First-principles data

formula	system	method	remark	result
non-crystalline In–Ga–Zn oxide with [In]:[Ga]:[Zn] = 3:1:2	O atom (bonded to 2 In and 1 Ga; to 1 In, 1 Ga and 1 Zn without the defect; 3.27 Å from the defect) at interstitial H (charge -1; as a hydroxyl; nearest metals Ga at 2.3 Å, In at 2.6 Å, In at 2.8 Å, In at 2.8 Å and Ga at 3.0 Å)	LAK on r2SCAN geometries	such values missed their lab check; a learned potential made the glass; it may ionize in a larger cell; metals trap two of the electrons, and in HSE06 such forms are almost never as stable as charge +1	¹⁷O quadrupolar coupling constant C_Q 4.89 MHz
amorphous Ga-Zn oxide (Ga:Zn = 5:1)	O atom (bonded to 3 Ga; 3.02 Å from the defect) at interstitial H (charge -1; as a hydroxyl; nearest metals Ga at 2.4 Å, Ga at 2.6 Å, Zn at 2.7 Å, Ga at 3.0 Å and Ga at 3.2 Å)	r2SCAN	such values missed their lab check; a learned potential made the glass; metals trap two of the electrons; includes a lasting rearrangement of the glass	¹⁷O quadrupolar coupling constant C_Q 3.48 MHz; quadrupole asymmetry parameter η 0.79
non-crystalline In–Ga–Zn oxide with [In]:[Ga]:[Zn] = 4:1:1	O atom (bonded to 1 In and 3 Zn at 1.94 to 2.16 Å), melt-quench model no. 6, without defects	r2SCAN	such values missed their lab check; a learned potential made the glass	¹⁷O quadrupolar coupling constant C_Q 2.49 MHz; quadrupole asymmetry parameter η 0.51
non-crystalline In–Ga–Zn oxide with [In]:[Ga]:[Zn] = 5:1:6	O atom (bonded to 2 In and 1 Zn; to 2 In and 2 Zn without the defect; 2.73 Å from the defect) at an O vacancy with one H 2.5 Å away (charge -1; as H on metal; the missing O was bonded to 2 In and 2 Zn; the metals nearest to the vacant site are In at 1.6 Å, In at 1.9 Å, In at 2.5 Å, Zn at 2.5 Å and Zn at 2.8 Å)	LAK on r2SCAN geometries	such values missed their lab check; a learned potential made the glass; it may ionize in a larger cell; metals trap two of the electrons, and in HSE06 such forms are almost never as stable as charge +1; includes a lasting rearrangement of the glass	¹⁷O quadrupolar coupling constant C_Q 2.36 MHz
amorphous indium-gallium oxide (3:1 In:Ga)	O atom (bonded to 2 In and 1 Ga at 1.82 to 2.15 Å), melt-quench model no. 6, without defects	r2SCAN	such values missed their lab check; a learned potential made the glass	¹⁷O quadrupolar coupling constant C_Q 5.48 MHz; quadrupole asymmetry parameter η 0.46
amorphous indium-gallium oxide (2:1 In:Ga)	O atom (bonded to 2 In and 1 Ga at 1.82 to 2.12 Å), melt-quench model no. 3, without defects	r2SCAN	such values missed their lab check; a learned potential made the glass	¹⁷O quadrupolar coupling constant C_Q 5.84 MHz; quadrupole asymmetry parameter η 0.22
amorphous In-Ga-Zn oxide (In:Ga:Zn = 2:3:1)	O atom (bonded to 1 In and 2 Ga; 2.94 Å from the defect) at an O vacancy holding two H (charge +2; as one H on metal and a hydroxyl; the missing O was bonded to 1 In and 2 Ga; nearest metals Ga at 1.9 Å, In at 2.1 Å, Ga at 2.5 Å, In at 3.1 Å and Ga at 3.5 Å)	HSE06 on r2SCAN geometries	such values missed their lab check; a learned potential made the glass	¹⁷O quadrupolar coupling constant C_Q 6.24 MHz
amorphous form of Ga2O3	O atom (bonded to 3 Ga at 1.87 to 1.92 Å) (the lower in coupling of 2 such), melt-quench model no. 8, without defects	r2SCAN	such values missed their lab check; a learned potential made the glass	¹⁷O quadrupolar coupling constant C_Q 4.01 MHz; quadrupole asymmetry parameter η 0.07
a-InGaZnO4 model prepared by cooling at 3 K/ps	O atom (bonded to 1 In and 2 Ga; 2.75 Å from the defect) at interstitial H (charge -1; as a hydroxyl; nearest metals Ga at 2.3 Å, Zn at 2.4 Å, Zn at 2.5 Å, Zn at 2.6 Å and In at 2.6 Å)	r2SCAN	such values missed their lab check; a learned potential made the glass; it may ionize in a larger cell; metals trap two of the electrons, and in HSE06 such forms are almost never as stable as charge +1	¹⁷O quadrupolar coupling constant C_Q 5.28 MHz; quadrupole asymmetry parameter η 0.59
amorphous indium-zinc oxide (1:5 In:Zn)	O atom (bonded to 3 In; to 3 In and 1 Zn without the defect; 3.21 Å from the defect) at an O vacancy (charge 0; the missing O was bonded to 1 In and 3 Zn; nearest metals Zn at 1.6 Å, Zn at 2.1 Å, Zn at 2.3 Å, In at 2.6 Å and Zn at 3.3 Å)	LAK on r2SCAN geometries	such values missed their lab check; a learned potential made the glass; the sign means little, as η is near 1	¹⁷O quadrupolar coupling constant C_Q 3.67 MHz
amorphous gallium-zinc oxide (1:1 Ga:Zn)	O atom (bonded to 2 Ga and 2 Zn; 2.67 Å from the defect) at interstitial H (charge -1; as H on metal; nearest metals Zn at 1.6 Å, Zn at 1.6 Å, Ga at 2.7 Å, Ga at 3.0 Å and Ga at 3.4 Å)	HSE06 on r2SCAN geometries	such values missed their lab check; a learned potential made the glass; usually not the lowest form at this charge; includes a lasting rearrangement of the glass	¹⁷O quadrupolar coupling constant C_Q -2.65 MHz
amorphous In-Ga-Zn oxide (In:Ga:Zn = 1:4:1)	O atom (bonded to 1 In and 2 Ga at 1.84 to 2.17 Å), defect-free, quenched sample 8	r2SCAN	such values missed their lab check; a learned potential made the glass	¹⁷O quadrupolar coupling constant C_Q 3.75 MHz; quadrupole asymmetry parameter η 0.46
amorphous indium-zinc oxide (1:1 In:Zn)	O atom (bonded to 2 In and 1 Zn; to 2 In and 2 Zn without the defect; 3.47 Å from the defect) at an O vacancy (charge +2; the missing O was bonded to 1 In and 3 Zn; nearest metals In at 1.9 Å, Zn at 2.2 Å, Zn at 2.6 Å, Zn at 3.0 Å and Zn at 3.3 Å)	HSE06 on r2SCAN geometries	such values missed their lab check; a learned potential made the glass; includes a lasting rearrangement of the glass	¹⁷O quadrupolar coupling constant C_Q 5.56 MHz
amorphous In-Zn oxide (In:Zn = 1:2)	O atom (bonded to 2 In and 2 Zn; 2.91 Å from the defect) at an O vacancy holding one H (charge +1; as H on metal; the missing O was bonded to 1 In and 3 Zn; nearest metals Zn at 1.9 Å, Zn at 2.0 Å, In at 2.3 Å, Zn at 2.6 Å and Zn at 3.4 Å)	LAK on r2SCAN geometries	such values missed their lab check; a learned potential made the glass	¹⁷O quadrupolar coupling constant C_Q 2.26 MHz
non-crystalline In–Ga–Zn oxide with [In]:[Ga]:[Zn] = 3:2:1	O atom (bonded to 1 In, 1 Ga and 1 Zn; 3.71 Å from the defect) at interstitial H (charge -1; as H on metal; nearest metals In at 1.8 Å, Ga at 1.9 Å, Ga at 2.3 Å, In at 2.6 Å and Ga at 3.7 Å)	HSE06 on r2SCAN geometries	such values missed their lab check; a learned potential made the glass; usually not the lowest form at this charge; includes a lasting rearrangement of the glass	¹⁷O quadrupolar coupling constant C_Q 2.40 MHz
amorphous Ga-Zn oxide (Ga:Zn = 2:1)	O atom (bonded to 2 Ga and 1 Zn; 3.34 Å from the defect) at an O vacancy with one H 2.5 Å away (charge -1; as H on metal; the missing O was bonded to 2 Ga and 2 Zn; the metals nearest to the vacant site are Zn at 1.6 Å, Ga at 2.1 Å, Ga at 2.2 Å, Zn at 2.4 Å and Ga at 3.6 Å)	LAK on r2SCAN geometries	such values missed their lab check; a learned potential made the glass; metals trap two of the electrons	¹⁷O quadrupolar coupling constant C_Q 5.45 MHz
non-crystalline In–Ga–Zn oxide with [In]:[Ga]:[Zn] = 3:1:1	O atom (bonded to 4 In; 2.84 Å from the defect) at interstitial H (charge -1; as H on metal; nearest metals In at 1.8 Å, In at 2.2 Å, In at 2.8 Å, Ga at 3.6 Å and In at 3.6 Å)	r2SCAN	such values missed their lab check; a learned potential made the glass; the structure isn't a minimum in HSE06; usually not the lowest form at this charge; includes a lasting rearrangement of the glass	¹⁷O quadrupolar coupling constant C_Q 1.85 MHz; quadrupole asymmetry parameter η 0.74
non-crystalline In–Ga–Zn oxide with [In]:[Ga]:[Zn] = 10:1:1	O atom (bonded to 3 In and 1 Zn at 2.03 to 2.23 Å), melt-quench model no. 5, without defects	HSE06 on r2SCAN geometries	such values missed their lab check; a learned potential made the glass; the sign means little, as η is near 1	¹⁷O quadrupolar coupling constant C_Q 2.78 MHz
amorphous indium-gallium oxide (1:5 In:Ga)	O atom (bonded to 3 Ga; 2.82 Å from the defect) at an O vacancy holding one H (charge -1; as H on metal; the missing O was bonded to 1 In and 2 Ga; nearest metals Ga at 1.3 Å, Ga at 2.0 Å, In at 2.2 Å, Ga at 3.5 Å and Ga at 3.6 Å)	LAK on r2SCAN geometries	such values missed their lab check; a learned potential made the glass; metals trap two of the electrons, and in HSE06 such forms are almost never as stable as charge +1	¹⁷O quadrupolar coupling constant C_Q 6.71 MHz
non-crystalline In–Ga–Zn oxide with [In]:[Ga]:[Zn] = 1:2:1	O atom (bonded to 2 In and 1 Ga; 2.50 Å from the defect) at interstitial H (charge +1; as a hydroxyl; nearest metals Zn at 2.3 Å, In at 2.4 Å, Ga at 2.6 Å, In at 2.6 Å and Ga at 2.8 Å)	LAK on r2SCAN geometries	such values missed their lab check; a learned potential made the glass	¹⁷O quadrupolar coupling constant C_Q 5.43 MHz
amorphous In-Zn oxide (In:Zn = 5:1)	O atom (bonded to 3 In and 1 Zn; 3.65 Å from the defect) at an O vacancy (charge +2; the missing O was bonded to 2 In and 1 Zn; nearest metals Zn at 2.3 Å, In at 2.3 Å, In at 2.5 Å, Zn at 3.0 Å and Zn at 3.1 Å)	HSE06 on r2SCAN geometries	such values missed their lab check; a learned potential made the glass	¹⁷O quadrupolar coupling constant C_Q 1.43 MHz
amorphous In-Zn oxide (In:Zn = 2:1)	O atom (bonded to 2 In and 2 Zn at 1.89 to 2.19 Å), defect-free, quenched sample 5	r2SCAN	such values missed their lab check; a learned potential made the glass	¹⁷O quadrupolar coupling constant C_Q 2.15 MHz; quadrupole asymmetry parameter η 0.55
non-crystalline In–Ga–Zn oxide with [In]:[Ga]:[Zn] = 1:3:6	O atom (bonded to 1 In, 1 Ga and 1 Zn; 3.37 Å from the defect) at an O vacancy (charge 0; the missing O was bonded to 1 Ga and 3 Zn; nearest metals Ga at 1.4 Å, Zn at 1.7 Å, Zn at 1.8 Å, Zn at 2.5 Å and Zn at 3.5 Å)	HSE06 on r2SCAN geometries	such values missed their lab check; a learned potential made the glass	¹⁷O quadrupolar coupling constant C_Q 5.05 MHz
amorphous indium-gallium oxide (1:2 In:Ga)	O atom (bonded to 1 In and 2 Ga; 2.42 Å from the defect) at an O vacancy with one H 4.3 Å away (charge +1; as H on metal; the missing O was bonded to 1 In and 2 Ga; the metals nearest to the vacant site are Ga at 1.9 Å, In at 2.0 Å, Ga at 2.3 Å, In at 2.9 Å and Ga at 3.5 Å)	LAK on r2SCAN geometries	such values missed their lab check; a learned potential made the glass	¹⁷O quadrupolar coupling constant C_Q 5.63 MHz